DFT results

compound, symmetry, functional, remark, result
H2PdZr2, I4/mmm, r2SCAN, -, mean Bader effective charge Q_B of Zr 1.54 e; mean Bader effective charge Q_B of Pd -1.59 e; mean Bader effective charge Q_B of H -0.74 e
CaGa2Te4, I422, r2SCAN+rVV10, -, heat of formation -0.79 eV atom⁻¹
Cu5Pd6V, Cmmm, r2SCAN, -, average Bader volume of V 9.6 Å^3; average Bader volume of Pd 15.9 Å^3; average Bader volume of Cu 11.2 Å^3
C2MgO6V, R-3, r2SCAN+U, -, "bandgap pressure coefficient α_P -26.8 meV/GPa; calculated change in band gap per unit volumetric strain 3.10 eV; calculated direct band gap deformation potential ∂E_g,dir/∂ln V 2.88 eV; d ln M/d ln V 0.06; modulus of hydrostatic compression 116 GPa"
HfNbMn2, I4/mmm, r2SCAN, -, reflectivity at 450 nm 63 %; reflectivity at 550 nm 65 %; reflectivity at 633 nm 61 %; reflectivity at 650 nm 61 %
PdSn4Y2, Amm2, r2SCAN, -, elastic constant C11 126 GPa; elastic constant C12 39.2 GPa; elastic constant C13 61.4 GPa; elastic constant C22 111 GPa; elastic constant C23 56.6 GPa; elastic constant C33 94.9 GPa
Ge3Sr, I4/mmm, r2SCAN, -, imaginary part of the interband dielectric function at 3 eV 15; imaginary part of the interband dielectric function at 5 eV 6.3
AgAu14Ga, Amm2, r2SCAN, -, N(E_F) with SOC 0.32 per eV per atom
Ir4Zn5, I4/mmm, r2SCAN, -, real dielectric function ε_1(633 nm) 3.3; imaginary permittivity ε″ at 633 nm 19
NiO8Tc2Tl, C2/m, r2SCAN+U, -, average Bader volume of Tl 29.3 Å^3; average Bader volume of Ni 8.6 Å^3; average Bader volume of Tc 11.7 Å^3; average Bader volume of O 16.4 Å^3
AuCa4Pt, P4/mmm, r2SCAN, -, orbital-resolved DOS at E_F for Ca 3d (eV⁻¹ per Ca atom) 0.27; orbital-resolved DOS at E_F for Pt 5d (eV⁻¹ per Pt atom) 0.056; orbital-resolved DOS at E_F for Au 5d (eV⁻¹ per Au atom) 0.021
Ga9La3Zn2, Immm, r2SCAN, -, calculated bandgap energy 0.00 eV
AsCr5, C2/m, r2SCAN, -, heat of formation 0.04 eV atom⁻¹
AsCrNaO, Pmma, r2SCAN, -, mean Bader effective charge Q_B of Na 0.84 e; mean Bader effective charge Q_B of Cr 1.36 e; mean Bader effective charge Q_B of As -0.99 e; mean Bader effective charge Q_B of O -1.22 e
Li4O8P2Zn, P21/c, r2SCAN, -, electron effective mass m* 0.64 m_0
CaMgZn2O4, I-42m, r2SCAN, -, d_NN(Mg–O) 1.96 Å; d_NN(Zn–O) 2.00 Å; d_NN(Ca–O) 2.22 Å
CaCdNa2Sb2, Pmc21, r2SCAN+rVV10 shifted to the HSE06 gap, -, zero-frequency electronic refractive index 3.20; electronic contribution to the dielectric constant 10.2; n at 589 nm 4.10; zero-frequency electronic birefringence Δn(0) 0.075; birefringence at 589 nm 0.068; lowest photon energy with direct absorption coefficient α_dir ≥ 1 μm⁻¹ 1.15 eV
Zn4Zr, Imma, r2SCAN, -, number of 4d electrons per zirconium atom in filled states 4.0; mean energy of the filled zirconium 4d states measured from the Fermi level -1.74 eV; number of 3d electrons per zinc atom in filled states 10; mean energy of the filled zinc 3d states measured from the Fermi level -7.35 eV
Au6Zn, R-3m, r2SCAN, -, reflectivity at 450 nm 42 %; reflectivity at 550 nm 83 %; reflectivity at 633 nm 93 %; reflectivity at 650 nm 94 %
Rh3Y3Zn, Cmcm, r2SCAN, -, "bare Drude plasma energy 3.08 eV; minimum principal-axis bare plasma energy ħω_p,min 2.75 eV; energy of the lowest plasmon mode 12.27 eV; −ε_1/ε_2 at 633 nm 0.05; solar absorptivity of the opaque material 44 %; visible transmittance T_vis at a film thickness of 10 nm 27 %"
NH4Y(SO4)2·H2O, P21/c, r2SCAN, -, effective mass of holes at 19° to the bc-plane normal 14 m_0; hole effective mass along the b axis 22 m_0
Cu2Rb2S4Sc, C2/m, r2SCAN, -, number of 4p electrons per rubidium atom in filled states 6.0; mean energy of the filled rubidium 4p states measured from the Fermi level -11.09 eV; number of 3d electrons per copper atom in filled states 9.6; mean energy of the filled copper 3d states measured from the Fermi level -2.19 eV; number of 3d electrons per scandium atom in filled states 1.6; number of 3p electrons per sulfur atom in filled states 5.0
AsPPd2Sr, I4/mmm, r2SCAN, "metallic, and in good metals electrons carry most of the heat", "bulk/shear modulus ratio 2.67; speed of longitudinal sound waves 4.54 km/s; shear sound velocity 2.27 km/s; Debye-averaged speed of sound 2.54 km/s; Debye temperature 283 K; κ_ph,min 0.70 W/mK"
Ag6SnTe4, Fmm2, r2SCAN+rVV10, -, density of electronic states at ε_F 0.007 per eV per atom